Task: estimate the PBE result for Ti$_2$Co [No. 139].
Answer: maximum on-site magnetic moment 0.57 μ_B, magnetization 0.09 T, magnitude of the spin polarization at the Fermi level 6 % and energy gain of the FM state over the most stable alternative spin configuration 2 meV per magnetic atom

Task: estimate the r2SCAN+rVV10 result for CrNbOF$_5$ [No. 1].
Answer: enthalpy of formation -3.1 eV/atom

Task: estimate the r2SCAN result for Ra$_2$AcSbO$_6$ [No. 225].
Answer: enthalpy of formation -2.8 eV/atom

Task: estimate the r2SCAN result for BaCdPb [No. 186].
Answer: enthalpy of formation -0.6 eV/atom

Q: What does r2SCAN+U give for AgMoF$_6$ [No. 132] (remark: the magnetic order is undecided)?
A: The maximum on-site magnetic moment is 0.54 μ_B, the magnetization is 0.10 T and the energy gain of the FM state over the most stable alternative spin configuration is 0.0 meV per magnetic atom.

Task: estimate the r2SCAN result for Gd2ThO2N2 [R-3m].
Answer: cell volume per atom 15 Å^3/atom

Task: estimate the r2SCAN+rVV10 result for MoOBr$_4$ [No. 79].
Answer: calculated density 4.62 g cm⁻³, decomposition energy ΔE$_d$ (compound minus competing phases) -19 meV per atom and crystal binding energy relative to isolated atoms 3.38 eV/atom

Q: What does PBE give for VFe$_5$Ga$_2$ [No. 141]?
A: The maximum on-site magnetic moment is 2.44 μ_B, the magnetization is 0.42 T, the magnitude of the spin polarization at the Fermi level is 67 % and the energy gain of the FM state over the most stable alternative spin configuration is 16 meV per magnetic atom.